When Ag2VPO6 (C2/m) (-1% equibiaxial strain in (010)) is calculated with DFT (PBEsol) (remark: without LO-TO splitting), the top zone-centre optical mode is 1040 1/cm.